NiPtAl12 [P-1, triclinic] / r²SCAN / longest distance from Ni to its first shell of neighbours 2.921 Å
Ru2CoNiSi4 [Cmmm, orthorhombic] / r²SCAN / longest distance from Ni to its first shell of neighbours 2.477 Å
Ni3Ag2In [C2], at 5 GPa / r²SCAN / longest distance from Ni to its first shell of neighbours 3.005 Å / change in volume -3.196 %
Ni7AgIn4 [Imm2], at 5 GPa / r²SCAN / longest distance from Ni to its first shell of neighbours 2.979 Å / change in volume -3.172 %
Fe7Ni [Pmmm, orthorhombic], ε_biax = -1.5% in the (001) plane / r²SCAN / longest distance from Ni to its first shell of neighbours 2.478 Å / strain normal to the (001) plane 1.187 %
PdCo2Pt5Ni2 [P2/m, monoclinic], under uniaxial strain of -1% in the [100] direction / r²SCAN / longest distance from Ni to its first shell of neighbours 2.788 Å / mean transverse strain 0.284 %
Zr2IrNiGe4 [Pm, monoclinic], under uniaxial strain of +3% in the [001] direction / r²SCAN / longest distance from Ni to its first shell of neighbours 2.460 Å / mean transverse strain -1.187 %
RhCo3Ni2 [Amm2, orthorhombic] / GGA-PBEsol / longest distance from Ni to its first shell of neighbours 2.599 Å
TiWNiAl5 [P2], +1.5% uniaxial strain along [010] / r²SCAN / longest distance from Ni to its first shell of neighbours 2.884 Å / mean transverse strain -0.245 %
MnNiV2O7 [C2, monoclinic], under uniaxial strain of -4.5% in the [001] direction / r²SCAN (remark: not the ground state) / longest distance from Ni to its first shell of neighbours 2.058 Å / mean transverse strain 2.095 %
Fe3Pt2Ni [C2/m, monoclinic], at p = 3 GPa / GGA-PBEsol / longest distance from Ni to its first shell of neighbours 2.629 Å / change in volume -1.280 %
NiAu2 [C2/m, monoclinic], at p = 8 GPa / GGA-PBEsol / longest distance from Ni to its first shell of neighbours 2.797 Å / change in volume -3.824 %
PtCo2PdNi4 [Pmmm], -1% uniaxial strain along [100] / GGA-PBEsol / longest distance from Ni to its first shell of neighbours 2.560 Å / mean transverse strain 0.388 %
Ti5Pd2NiSi8 [Pm, monoclinic], ε_biax = +1% in the (001) plane / r²SCAN / longest distance from Ni to its first shell of neighbours 2.502 Å / strain normal to the (001) plane -0.857 %
Fe5Ni6Al [Immm, orthorhombic] / GGA-PBEsol / longest distance from Ni to its first shell of neighbours 2.542 Å
alpha-NiMoO4 [C2/m, monoclinic], ε_biax = +0.8% in the (100) plane / HSE / longest distance from Ni to its first shell of neighbours 2.104 Å / strain normal to the (100) plane -0.866 %
SrCa7Ni4 [P1, triclinic], ε_biax = +4.5% in the (100) plane / r²SCAN / longest distance from Ni to its first shell of neighbours 2.317 Å / strain normal to the (100) plane -2.913 %
MnFe3Pd3Ni [Pmm2, orthorhombic], ε_biax = +0.8% in the (001) plane / r²SCAN / longest distance from Ni to its first shell of neighbours 2.745 Å / strain normal to the (001) plane -0.590 %
CoNi2 [C2/m, monoclinic], under uniaxial strain of -1% in the [010] direction / GGA-PBEsol / longest distance from Ni to its first shell of neighbours 2.485 Å / mean transverse strain 0.372 %
PdNi7Si8 [Cm, monoclinic], ε_biax = +2% in the (010) plane / r²SCAN / longest distance from Ni to its first shell of neighbours 2.768 Å / strain normal to the (010) plane -3.249 %
Cr5NiTe8 [P2/m], -0.5% biaxial strain in the (001) plane / GGA-PBEsol / longest distance from Ni to its first shell of neighbours 2.951 Å / strain normal to the (001) plane 0.498 %
Fe2Ni [Immm, orthorhombic], ε_biax = +1% in the (010) plane / GGA-PBEsol / longest distance from Ni to its first shell of neighbours 2.638 Å / strain normal to the (010) plane -1.522 %
SrIrNi [Imma], -1.6% uniaxial strain along [100] / r²SCAN / longest distance from Ni to its first shell of neighbours 2.701 Å / mean transverse strain 0.638 %
CoNi7B4 [Amm2, orthorhombic], under uniaxial strain of +1% in the [001] direction / GGA-PBEsol / longest distance from Ni to its first shell of neighbours 2.688 Å / mean transverse strain -0.298 %
Nb2NiBi [P21/m], -0.5% biaxial strain in the (010) plane / r²SCAN / longest distance from Ni to its first shell of neighbours 2.652 Å / strain normal to the (010) plane 0.638 %
NiPdIn2 [Pmm2, orthorhombic], ε_biax = +0.5% in the (001) plane / r²SCAN / longest distance from Ni to its first shell of neighbours 3.230 Å / strain normal to the (001) plane -0.519 %
Mn2FeCo4Ni5 [Pmm2, orthorhombic], ε_biax = +3% in the (001) plane / GGA-PBEsol / longest distance from Ni to its first shell of neighbours 2.549 Å / strain normal to the (001) plane -3.441 %
Ir8Ni3 [C2/m, monoclinic], under uniaxial strain of -0.75% in the [001] direction / r²SCAN / longest distance from Ni to its first shell of neighbours 2.691 Å / mean transverse strain 0.252 %
TaCoNi2 [Amm2], -1.5% biaxial strain in the (001) plane / r²SCAN / longest distance from Ni to its first shell of neighbours 2.678 Å / strain normal to the (001) plane 1.248 %
Sc7Ni2Te2 [Imm2, orthorhombic], under uniaxial strain of -3% in the [100] direction / r²SCAN / longest distance from Ni to its first shell of neighbours 3.041 Å / mean transverse strain 0.877 %
RuNiCu [Imm2, orthorhombic], at p = 7.5 GPa / r²SCAN / longest distance from Ni to its first shell of neighbours 2.605 Å / change in volume -2.977 %
Fe3Co2Pt6Ni [Amm2], at 3 GPa / GGA-PBEsol / longest distance from Ni to its first shell of neighbours 2.674 Å / change in volume -1.186 %